Ge10Si7 (space group R-3m), (0001) surface, slab: large by the study of adsorption in HSE06 (starting from r2SCAN's structures) => HSE06 adsorption energy of H -0.24 eV
CaTbPd$_2$P$_2$ (0001) surface (space group No. 194) by the study of adsorption in HSE06 (starting from r2SCAN's structures) => HSE06 adsorption energy of H -0.55 eV, ΔE$_{ads}$(CO) at the HSE06 level -0.47 eV, HSE06 adsorption energy of H relative to that of CO -0.07 eV
MgGa$_2$SiP$_4$ (100) surface (space group No. 82) by the study of adsorption in HSE06 (starting from r2SCAN's structures) => HSE06 adsorption energy of H -0.37 eV
KSnP (space group R3m), (11-20) surface, slab: large by the study of adsorption in HSE06 (starting from r2SCAN's structures) => HSE06 adsorption energy of H -0.77 eV
gallium arsenide (110) surface by the study of adsorption in HSE06 (starting from r2SCAN's structures) => HSE06 adsorption energy of H 0.72 eV
PtIn (11$\bar{1}$) surface (space group No. 12) by the study of adsorption in HSE06 (starting from r2SCAN's structures) => HSE06 adsorption energy of H -0.40 eV, HSE06 adsorption energy of S -0.51 eV, hydrogen adsorption energy minus sulfur adsorption energy with the HSE06 hybrid functional 0.11 eV
Mn$_5$O$_8$ (100) surface (space group No. 12), slab: large by the study of adsorption in HSE06 (starting from r2SCAN's structures) => HSE06 adsorption energy of H 0.03 eV
MgIn$_2$SiP$_4$ (102) surface (space group No. 121), slab: large by the study of adsorption in HSE06 (starting from r2SCAN+rVV10's structures) => HSE06 adsorption energy of H -0.07 eV